{"formula": "TaSi₂ film grown by thermal ALD from sequential TaF₅ and SiH₃CH₃ exposures, in that order, on Si-terminated TaSi₂(101̄2)", "case": "doses: 10 Pa for 2 s then 100 Pa for 10 s, with 5 s purges", "xc": "a mean-field microkinetic model on r2SCAN+rVV10//rev-vdW-DF2 (worse than guessing on published processes)", "remark": "this model missed its lab check; some by-products' volatility is assumed; saturation is unsure, as dense layers rebuild the surface; self-limited growth, with solid C favoured", "net Si growth per cycle at 400 °C [atoms/nm²]": 0.42, "net Ta growth per cycle at 400 °C [atoms/nm²]": 0.21}
{"formula": "thermal ALD of TiSi2 on Si-terminated C54-TiSi2(111) from Ti(N(CH3)2)2Cl2, then SiH4", "case": "doses: 10 Pa for 2 s then 100 Pa for 10 s, with 5 s purges", "xc": "a mean-field microkinetic model on r2SCAN+rVV10//rev-vdW-DF2 (worse than guessing on published processes)", "remark": "this model missed its lab check; growth from the precursor alone may be false; the model has no sink for the precursor's carbon, so any that stays limits growth; some by-products' volatility is assumed; saturation is unsure, as dense layers rebuild the surface; no growth of TiSi2, with solid SiC favoured; that may be false, as this functional puts deposition too far uphill; the precursor alone deposits more if its residues can form a compound", "net Si growth per cycle at 300 °C [atoms/nm²]": 0.015, "net Ti growth per cycle at 300 °C [atoms/nm²]": 0.0073, "net Si growth per cycle at 400 °C [atoms/nm²]": 0.043, "net Ti growth per cycle at 400 °C [atoms/nm²]": 0.022}
{"formula": "thermal ALD of WSi2 on Si-terminated tetragonal WSi2(112) from WO2Cl2, then Si2H6", "case": "doses: 10 Pa for 2 s then 100 Pa for 10 s, with 5 s purges", "xc": "a mean-field microkinetic model on r2SCAN+rVV10//rev-vdW-DF2 (worse than guessing on published processes)", "remark": "this model missed its lab check; some by-products' volatility is assumed; saturation is unsure, as dense layers rebuild the surface; no growth of WSi2, with solid SiO2 favoured; that may be false, as this functional puts deposition too far uphill; not yet steady", "net Si growth per cycle at 200 °C [atoms/nm²]": 0.00, "net W growth per cycle at 200 °C [atoms/nm²]": 0.00}